Computed values

PBEsol predicts that amorphous Ru45Si30N25 (melt-quenched) (remark: its elements have begun to separate, so it may depend on the cell's size; not fully relaxed; a learned potential made the glass) has an electronic density of states at the Fermi energy of 0.50 states/(eV atom).
HSE06 predicts that Ca on Al's site next to a vacancy of N in wurtzite AlN (space group P63mc) (charge +1, spin 1/2, about Cs symmetry, nucleus: N with 4 Al at 1.85 to 1.91 Å, 1.85 Å from the atom with the most spin, mean of 2 alike) has a ¹⁴N HFC principal value A$_{ii}$ (lowest in magnitude) of 6.07 MHz, an intermediate-magnitude principal value of the ¹⁴N hyperfine tensor of 6.16 MHz, a largest-magnitude principal component of the nitrogen-14 hyperfine interaction of 11.8 MHz and a core spin-polarisation contribution to the ¹⁴N Fermi contact term of -1.67 MHz.
r2SCAN predicts that an In atom (bonded to 5 O and 1 H; to 6 O without the defect; 2.36 Å from the defect) at an O vacancy holding one H (charge +1; as H on metal; the missing O was bonded to 3 In and 1 Ga; nearest metals In at 2.0 Å, In at 2.4 Å, Ga at 2.5 Å, In at 2.6 Å and In at 2.8 Å) in amorphous indium gallium oxide with an atomic In:Ga ratio of 3:1 (remark: such values missed their lab check, which had only other elements; a learned potential made the glass; includes a lasting rearrangement of the glass) has a ¹¹⁵In quadrupolar coupling constant C_Q of 247 MHz and a quadrupole asymmetry parameter η of 0.35.
ωB97M-V/C-PCM//B3LYP-D4 predicts that the aqueous oxidation of the Si-Ge bond of SiH2(GeH3)-GeH3 (a cluster model of SiGe) by H2O2 (6 further explicit waters, etchant at 1 mol/L, multistep oxidation) (remark: this method missed its lab check) has a G(reactant complex) − G(separated reactants) at 25 °C of 37.9 kJ/mol, a ΔG$_{IM}$ relative to the sum of the isolated reactants (adduct intermediate, T = 25 °C) of 92.5 kJ/mol and a TS2 Gibbs energy relative to the reactant asymptote, Ge-O forming, Si-Ge breaking, O-O breaking, 3 H transfers, 25 °C of 130.1 kJ/mol.
ωB97M-V with measured sublimation enthalpies and rev-vdW-DF2's formation energy of the solid predicts that the reaction Ni(iPr-dad)2(g) + 1/3 Si3H8(g) → NiSi(s) + 2 iPr-dad(g) + 4/3 H2(g) (iPr-dad: 1,4-diisopropyl-1,4-diazabutadiene) (remark: this method missed its lab check) has a ΔH(298 K) of reaction of -1.15 eV.
r2SCAN with HSE06 band edges + a hydrogenic model with r2SCAN's band mass gives Zn replacing Al (ZnAl) in Ga$_7$AlAs$_8$ (space group F$\bar{4}$3m) (ordered alloy, under the most favorable growth conditions for the defect, Δμ_Zn = -0.22 eV and Δμ_Al = -1.03 eV relative to the elemental phases) (remark: not checked against measurements) a ΔE$_f$(q = 0) with the Fermi energy at the VBM of 0.55 eV.
CCSD(T)//ωB97X-D3(BJ) predicts that the gas-phase dissociative electron attachment e⁻ + VCp(OH) → V(OH) + Cp⁻ (remark: not checked against measurements) has a thermochemical threshold E$_{th}$(0 K) of 3.09 eV.
PBEsol on HSE06 geometries gives Sr on Ga's site in wurtzite GaN (space group P63mc) (charge +1, spin 1, about Cs symmetry) a sum of Ga atomic spin populations of 0.00 electrons, a sum of N atomic spin populations of 1.92 electrons and a sum of Sr atomic spin populations of 0.08 electrons.
CCSD(T)//ωB97X-D3(BJ) predicts that the gas-phase dissociative ionization e⁻ + CuCp(C2H4) → CuCp⁺ + C2H4 + 2 e⁻ (remark: not checked against measurements) has a thermochemical threshold E$_{th}$(0 K) of 9.54 eV.
r2SCAN+rVV10 predicts that MeOH adsorbed on α-cristobalite SiO2(101) with 4.9 Si-H per nm² (non-dissociative adsorption, θ = 0.61 nm⁻²) has a net Bader charge of the adsorbate of -0.01 e and a vacuum level shift upon adsorption of -0.03 eV.
r2SCAN predicts that the 11 O atoms (those within 4 Å of the defect) at an O vacancy holding one H (charge +1; as H on metal; the missing O was bonded to 3 Ga; nearest metals Ga at 1.6 Å, Ga at 1.9 Å, Ga at 2.3 Å, Ga at 3.2 Å and Ga at 3.6 Å) in amorphous gallium zinc oxide with an atomic Ga:Zn ratio of 5:1 (remark: not checked against measurements; a learned potential made the glass; includes a lasting rearrangement of the glass; without the cell's charged background, about 0.2 eV higher per unit of positive charge) has an initial-state contribution to the mean oxygen 1s binding-energy shift from the same atoms in the absence of the defect of 0.10 eV.
r2SCAN+rVV10 predicts that Sn(NMe2)4 adsorbed on amorphous HfO2 with 6.7 F per nm² (non-dissociative adsorption, θ = 0.84 nm⁻²) (remark: one small patch, and a learned potential made the glass; the surface is metastable, as it has a lower form) has a substrate deformation energy E$_{def}$,sub of 0.53 eV, a deformation energy of the adsorbate of 0.66 eV, an interaction term of the adsorption energy, with adsorbate and surface in their deformed geometries of -4.12 eV and an E$_{ads}$,nl (nonlocal dispersion part of the adsorption energy) of -1.00 eV.
HSE06 on r2SCAN+rVV10 geometries gives a substrate-free film of 2 cation layers cut parallel to (110) from crystalline GeO$_2$ of the α-PbO$_2$ structure type (Pbcn) (orientation given in the axes of a 4.3 × 5.3 × 4.8 Å cell, both faces clean) (remark: this method missed its lab check; the k-mesh can miss a band edge) an average bulk-referenced IP of the two surfaces of 9.13 eV.
HSE06 on r2SCAN geometries predicts that an O atom (bonded to 2 In and 2 Ga at 1.89 to 2.39 Å) in amorphous indium gallium oxide with an atomic In:Ga ratio of 1:2 (sample 5, generated by quenching, no defect introduced) (remark: such values missed their lab check; a learned potential made the glass) has a C_Q(¹⁷O) of -2.28 MHz.
optB86b-vdW on r2SCAN geometries gives K replacing Al (KAl) in IrAl (space group Pm$\bar{3}$m) (remark: not checked against measurements; may not be converged with the cell's size) a K impurity formation energy, referenced to bulk K and bulk Al of 5.16 eV.
r2SCAN+rVV10 gives the band of the rock of NH2 bonded to Si (the lower in wavenumber of 2 such; 2 modes per cell) at the reacting site after the step N-H* + MoCl5 → N-MoCl4* + HCl on β-Si3N4(0001) with 6.0 NH2 and 6.0 NH per nm² (1.5 nm² cell) (remark: such values missed their lab check in r2SCAN+rVV10; other bonds also changed, which the equation doesn't show; the product may have lower forms) a harmonic vibrational frequency upon H-to-D isotopic substitution of 678 1/cm.
LDA predicts that polar orthorhombic (Pca21) ZrO2 with La on 6.25% of the cation sites and Ta on 6.25% of the cation sites ((001) film at 0% biaxial strain, one quasi-random Zr28La2Ta2O64 cell, uniform polarization reversal through the tetragonal structure) (remark: the same calculation in r2SCAN+rVV10 missed its lab check; real films switch at far lower fields) has an intrinsic coercive field for forward switching, from the steepest slope of the energy path of 8.2 MV/cm and an intrinsic coercive field for backward switching, from the steepest slope of the energy path of 7.3 MV/cm.
LAK on r2SCAN geometries predicts that an O atom (bonded to 2 Ga and 1 Zn; 2.80 Å from the defect) at two interstitial H from a split H2 (charge 0; as one H on metal and a hydroxyl; the metals nearest to either H are Zn at 1.6 Å, Ga at 2.4 Å, Zn at 2.5 Å, Ga at 2.6 Å and Zn at 2.7 Å) in InGaZnO$_4$ in a low-density amorphous state at 5.53 g/cm³ (remark: such values missed their lab check; a learned potential made the glass) has a C_Q(¹⁷O) of -4.74 MHz.
RPBE predicts that a single S adatom on W(211) (remark: not checked against measurements) has an adatom adsorption energy E$_{ads}$ (gas-phase atom as zero, negative if bound) of -5.616 eV.
r2SCAN+rVV10 predicts that a (100) slab in vacuum with 6 cation layers cleaved from bulk θ-Al$_2$O$_3$ (space group C2/m) (p(2×1), on each face 1 sets of 3 O exchanged for 2 N per 33 Å² cell, hkl on a = 11.8, b = 2.9, c = 5.6 Å) (remark: not checked against measurements) has an effective coordination number in cation layer 1 from the surface, averaged over both faces of 3.8, an effective coordination number in cation layer 2 from the surface, averaged over both faces of 4.5 and an effective coordination number in cation layer 3 from the surface, averaged over both faces of 4.9.
optB88-vdW//rev-vdW-DF2 gives the reaction Ir(EtCp)(chd)* → Ir(cyclo[CH2CHCHCHCHCH])(EtCp)* + H* on Ir(111) precovered with 5.0 O per nm² (1.61 nm² cell, chd: 1,3-cyclohexadiene) (remark: the same calculation in rev-vdW-DF2 missed its lab check on clean surfaces' barriers; any barrier to entering the layer is left out) a transition-state energy referenced to the vapor-phase reactant of -0.98 eV.
LAK on r2SCAN geometries gives an O atom (bonded to 1 In, 1 Ga and 2 Zn; 2.92 Å from the defect) at an O vacancy holding two H (charge +2; as one H on metal and a hydroxyl; the missing O was bonded to 1 In, 1 Ga and 1 Zn; nearest metals Ga at 2.1 Å, Zn at 2.2 Å, In at 2.7 Å, Ga at 2.8 Å and Zn at 3.1 Å) in non-crystalline In–Ga–Zn oxide with [In]:[Ga]:[Zn] = 1:4:1 (remark: such values missed their lab check; a learned potential made the glass) a C_Q(¹⁷O) of 1.59 MHz.
DD-RSH-CAM gives Bi replacing Se (BiSe) in MgZnSe$_2$ (space group P$\bar{4}$m2) (chemically ordered alloy) (remark: a further charge may be stable; this method missed its lab check) a highest stable defect charge state of 3 e and a minimum stable charge q$_{min}$ of -1 e.
PBEsol on HSE06 geometries gives N replacing O adjacent to P replacing Si (NO–PSi) in hafnon (HfSiO$_4$) (Q = +1, S = 1/2, point group ~Cs) a sum of Hf atomic spin populations of -0.01 electrons, a sum of N atomic spin populations of 0.73 electrons, a sum of O atomic spin populations of 0.27 electrons, a sum of P atomic spin populations of 0.01 electrons and a sum of Si atomic spin populations of 0.00 electrons.